DFT results

Bi2O3 (P-3m1), at 3 GPa
functional: PET-OMAD-S (machine-learned potential)
remark: without LO-TO splitting
highest Γ-point phonon frequency: 417 1/cm

L10 FePd (P4/mmm), at 5 GPa
functional: DFT-r2SCAN
remark: without LO-TO splitting
highest Γ-point phonon frequency: 263 1/cm

Si2GeSn (P-4m2), +1% biaxial strain in the (110) plane, other dimensions held
functional: DFT-r2SCAN
remark: without LO-TO splitting
highest Γ-point phonon frequency: 373 1/cm

W2Mo2S5Se3 (P3m1)
functional: PET-MAD-S 1.6+D3(BJ) (machine-learned potential)
remark: without LO-TO splitting
highest Γ-point phonon frequency: 430 1/cm